1. Mg3ZnO4 (Imm2), at 4 GPa: DFT (PBEsol) volume 10.8 Å³/atom